r2SCAN predicts that an In atom (bonded to 5 O; to 6 O without the defect; 2.33 Å from the defect) at an O vacancy (charge +2; the missing O was bonded to 3 In and 1 Ga; nearest metals In at 2.2 Å, In at 2.3 Å, In at 2.4 Å, Ga at 2.4 Å and In at 3.1 Å) in amorphous oxide with a metal composition of In:Ga:Zn = 4:1:1 (remark: such values missed their lab check, which had only other elements; a learned potential made the glass; the sign means little, as η is near 1) has a ¹¹⁵In nuclear quadrupole coupling constant (C_Q) of -119 MHz and an EFG asymmetry parameter η of 1.

scalar-relativistic r²SCAN gives the isolated neutral Ag–Os diatomic system (lowest electronic state found) a HOMO eigenvalue at an interatomic distance of 0.4 Å of -4.85 eV, a HOMO eigenvalue at an interatomic distance of 0.45 Å of -3.68 eV, a HOMO eigenvalue at an interatomic distance of 0.5 Å of -4.86 eV, a HOMO eigenvalue at an interatomic distance of 0.6 Å of -5.11 eV, a HOMO eigenvalue at an interatomic distance of 0.7 Å of -5.00 eV and a HOMO eigenvalue at an interatomic distance of 0.8 Å of -4.96 eV.

HSE06 gives the C interstitial in ordered Sc₀.₁₂₅Al₀.₈₇₅N (space group No. 8) (an ordered alloy, with the pure elements as reservoirs) (remark: a lower state may be missing; not checked against measurements) a defect formation energy at the valence band maximum (q = 0) of 5.41 eV, a defect formation energy at the valence band maximum (q = -1) of 8.90 eV and a defect formation energy at the valence band maximum (q = -2) of 12.93 eV.

r2SCAN gives the 24 In atoms in a-InGaZnO₄ at a low density of 4.75 g/cm³ (defect-free, quenched sample 1) (remark: not checked against measurements; a learned potential made the glass) a σ of the initial-state In 1s CLS over atoms of 0.27 eV, a most negative initial-state In 1s XPS chemical shift from the mean binding energy of -0.42 eV and a maximum initial-state In 1s binding-energy shift relative to the mean over these atoms of 0.53 eV.

ωB97X-D3(BJ) predicts that gaseous SiMe2(NH2)2⁺ (doublet, cation of: diaminodimethylsilane) has a charge on the Si atom from Hirshfeld population analysis (HPA) of 0.53 e, a charge per CH3 ligand (Hirshfeld) of 0.03 e, a Hirshfeld fragment charge of each amide (NH2) ligand of 0.20 e, a Si Hirshfeld spin population of 0.02, a sum of Hirshfeld atomic spin populations within each CH3 ligand of 0 and a Hirshfeld spin population per amido ligand of 0.49.

PBEsol predicts that the band of the Ge-H stretch of GeH bonded to three Ge (one mode per cell) at the reacting site after the step O-H* + Hf(NMe2)4 → O-Hf(NMe2)3* + HNMe2 on germanium (100)-(2×1) surface with one OH group and one hydrogen atom per dimer and the groups lined up on one side of the row (1.3 nm² cell) (remark: not checked against measurements; the product may have lower forms) has an infrared intensity I⊥ (per cell, field perpendicular to the surface plane) of 11 km/mol.

transition-state theory on rev-vdW-DF2//r²SCAN+rVV10 predicts that the reaction Si2H6(g) → Si2H5* + H* (dissociative adsorption) at the two atoms of the upper terrace's last dimer (bare Si and bare Si) on otherwise H-covered Si(001)-2×1 with rebonded SB steps (4.73 nm² cell) (remark: r2SCAN+rVV10 missed its lab check on barriers; a bare dimer is flat rather than buckled in some state) has a log10 of the reaction rate per free site in s⁻¹ from the gas at 1 Torr and 400 °C of 2.5, a log10 of the reaction rate per free site in s⁻¹ from the gas at 1 Torr and 600 °C of 2.3, a log10 of the reaction rate per free site in s⁻¹ from the gas at 1 Torr and 800 °C of 2.2, a log10 of the reaction rate per free site in s⁻¹ from the gas at 1 Torr and 1000 °C of 2.2, a log10 k_ads→TS (k in s⁻¹) at 400 °C of 9.9 and a log10 k_ads→TS (k in s⁻¹) at 600 °C of 10.2.

HSE06+D3(BJ)//r²SCAN+rVV10 predicts that Ag6 adsorbed on single-layer 1T-HfS₂ (unreacted with the surface) (remark: the same calculation in r2SCAN+rVV10 missed its lab check; the program warned about an electronic state) has an energy of the heaped or upright form less the flat-lying form of -0.40 eV.

collision theory for hard spheres 5 Å across predicts that gas-phase ligand exchange between NbCl₅ and Al(N(CH₃)₂)3 to form Nb(N(CH₃)₂)Cl₄ and Al(N(CH₃)₂)2Cl (remark: not checked against measurements; no saddle was found, and the real rate may be far lower; one step's saddle wasn't found in DFT) has a decadic logarithm of an upper limit on the reaction rate constant in cm³ per molecule per second at 100 °C in the high-pressure limit of -9.7, a decadic logarithm of an upper limit on the reaction rate constant in cm³ per molecule per second at 200 °C in the high-pressure limit of -9.6, a decadic logarithm of an upper limit on the reaction rate constant in cm³ per molecule per second at 300 °C in the high-pressure limit of -9.6 and a decadic logarithm of an upper limit on the reaction rate constant in cm³ per molecule per second at 400 °C in the high-pressure limit of -9.5.

binary-encounter-Bethe (BEB) theory on Hartree-Fock orbitals with an ωB97M-V threshold gives gaseous ReO2F (name: fluorodioxorhenium) (remark: not checked against measurements; Hartree-Fock's electronic state may differ from DFT's) a total cross section for ionization by electron impact at 12 eV of 0.152 Å², a total cross section for ionization by electron impact at 15 eV of 0.475 Å², a total cross section for ionization by electron impact at 20 eV of 1.61 Å², a total cross section for ionization by electron impact at 30 eV of 3.91 Å², a total cross section for ionization by electron impact at 50 eV of 6.18 Å² and a total cross section for ionization by electron impact at 70 eV of 7.02 Å².

ωB97M-V//ωB97X-D3(BJ) gives the gas-phase dissociative ionization e⁻ + TaMeCl4 → TaCl4 + CH3⁺ + 2 e⁻ (remark: not checked against measurements) a reaction threshold energy from thermochemistry at 0 K of 12.02 eV.

r²SCAN+rVV10 gives a gain peak (mostly the antisymmetric N-H stretch of NH2 bonded to Hf and N) in the infrared difference spectrum (after less before, reacting groups only, field normal to the surface, 20 cm-1 line width) of the step O-HfCl3* + N2H4 → O-HfCl2(NHNH2)* + HCl (earlier: HfCl4 binds at O-H and loses Cl as HCl) on α-cristobalite SiO2(101) with 4.9 single silanols per nm² (1.6 nm² cell) (remark: such values missed their lab check in r2SCAN+rVV10; the product may have lower forms) a harmonic vibrational wavenumber ν̃ of 3525 cm⁻¹.

rev-vdW-DF2 predicts that In_Cu in CuAl₂(001) (θ phase, Al-terminated, site depth 3.5 Å) (remark: this method missed its lab check on pure metals) has a substitutional incorporation energy (In source: gaseous InH₃ minus 3/2 H₂, Cu sink: crystalline Cu) of -0.22 eV.

r2SCAN gives an O atom (bonded to 3 In and 1 Ga; 2.88 Å from the defect) at an O vacancy (charge +2; the missing O was bonded to 2 In and 2 Ga; nearest metals In at 2.2 Å, Ga at 2.2 Å, Ga at 2.3 Å, In at 2.4 Å and In at 3.0 Å) in amorphous In-Ga-Zn oxide (In:Ga:Zn = 3:2:1) (remark: not checked against measurements; a learned potential made the glass; includes a lasting rearrangement of the glass; without the cell's charged background, about 0.2 eV higher per unit of positive charge; with the core hole its sign may differ) an initial-state O 1s core-level shift (CLS) from the mean O binding energy in the defect-free film of 0.35 eV and an O 1s binding energy shift without final-state effects, relative to the same atom in the absence of the defect of 0.28 eV.

r²SCAN on r²SCAN+rVV10 geometries gives a surface O atom (bonded to 2 Ga, and to Mo of the adsorbate; 0.1 Å above the adsorbate-free surface's top heavy atom) beside the adsorbed product of the step MoO2Cl2 → MoO2Cl* + Cl* on bare β-Ga₂O₃ (010) surface (coverage 0.73 per nm²) (remark: the surface is metastable, as it has a lower form; the product may have lower forms) a ground-state q_Bader(O) of -1.19 e and a Bader charge on O in the core-hole state, including the charge of the hole of -0.76 e.

r²SCAN-D4//ωB97X-D3(BJ) gives the gas-phase dissociation Si(OEt) → Si + OEt (remark: not checked against measurements; a structure keeps a stray imaginary mode) a 0 K bond dissociation energy of 4.36 eV.